With r²SCAN+U, we obtain for FeSnSbO6 (P42nm) a shear modulus G of 102 GPa, a modulus of elasticity of 264 GPa, a negative ratio of transverse to axial strain of 0.29, a density of 6.34 g/cm^3, a bulk modulus −V(∂P/∂V) of 205 GPa and a universal anisotropy factor AU of 1.4.

Calculations on Zn3NF3 (Pm-3m) with DFT-r2SCAN yield a shear modulus G of 60.3 GPa, a modulus of elasticity of 159 GPa, a negative ratio of transverse to axial strain of 0.32, a density of 5.81 g/cm^3, a bulk modulus −V(∂P/∂V) of 144 GPa and a universal anisotropy factor AU of 0.00.

Calculations on Pd3NiHf3As4 (Pm, no. 6) with DFT-r2SCAN yield a shear modulus G of 58.1 GPa, a modulus of elasticity of 153 GPa, a negative ratio of transverse to axial strain of 0.32, a density of 10.5 g/cm^3, a bulk modulus −V(∂P/∂V) of 138 GPa and a universal anisotropy factor AU of 0.21.

Calculations on Al12Zn3Cu (P4/mmm, no. 123) with DFT-r2SCAN yield a shear modulus G of 34.8 GPa, a modulus of elasticity of 92.8 GPa, a negative ratio of transverse to axial strain of 0.33, a density of 3.93 g/cm^3, a bulk modulus −V(∂P/∂V) of 93.0 GPa and a universal anisotropy factor AU of 0.02.

With DFT-r2SCAN, we obtain for AgAu2Al2 (P-1) a shear modulus G of 37.5 GPa, a modulus of elasticity of 101 GPa, a negative ratio of transverse to axial strain of 0.35, a density of 10.9 g/cm^3, a bulk modulus −V(∂P/∂V) of 106 GPa and a universal anisotropy factor AU of 0.89.

With r²SCAN+rVV10, we obtain for ScCa4Se5 (I4/mmm, no. 139) a shear modulus G of 40.5 GPa, a modulus of elasticity of 98.8 GPa, a negative ratio of transverse to axial strain of 0.22, a density of 4.08 g/cm^3, a bulk modulus −V(∂P/∂V) of 59.0 GPa and a universal anisotropy factor AU of 0.56.

Calculations on La5Sb4As (I4/mmm, no. 139) with r²SCAN+rVV10 yield a shear modulus G of 35.0 GPa, a modulus of elasticity of 87.8 GPa, a negative ratio of transverse to axial strain of 0.25, a density of 6.18 g/cm^3, a bulk modulus −V(∂P/∂V) of 59.2 GPa and a universal anisotropy factor AU of 1.3.

Calculations on MgZn2Sb2 (P-3m1) with DFT-r2SCAN yield a shear modulus G of 17.9 GPa, a modulus of elasticity of 48.2 GPa, a negative ratio of transverse to axial strain of 0.35, a density of 5.65 g/cm^3, a bulk modulus −V(∂P/∂V) of 53.0 GPa and a universal anisotropy factor AU of 2.1.

With DFT-r2SCAN, we obtain for Sc4CTe2Se (P2/m) a shear modulus G of 57.0 GPa, a modulus of elasticity of 140 GPa, a negative ratio of transverse to axial strain of 0.23, a density of 5.27 g/cm^3, a bulk modulus −V(∂P/∂V) of 86.0 GPa and a universal anisotropy factor AU of 0.15.

Calculations on CdHgS2 (P-4m2, no. 115) with r²SCAN+rVV10 yield a shear modulus G of 14.4 GPa, a modulus of elasticity of 40.1 GPa, a negative ratio of transverse to axial strain of 0.39, a density of 6.19 g/cm^3, a bulk modulus −V(∂P/∂V) of 62.4 GPa and a universal anisotropy factor AU of 1.5.

Calculations on BiGa2As (R3m, no. 160) with r²SCAN+rVV10 yield a shear modulus G of 30.9 GPa, a modulus of elasticity of 78.1 GPa, a negative ratio of transverse to axial strain of 0.27, a density of 6.54 g/cm^3, a bulk modulus −V(∂P/∂V) of 55.5 GPa and a universal anisotropy factor AU of 0.48.

Calculations on Mg4PtAg2 (R-3m) with DFT-r2SCAN yield a shear modulus G of 31.9 GPa, a modulus of elasticity of 82.8 GPa, a negative ratio of transverse to axial strain of 0.30, a density of 6.35 g/cm^3, a bulk modulus −V(∂P/∂V) of 67.6 GPa and a universal anisotropy factor AU of 0.07.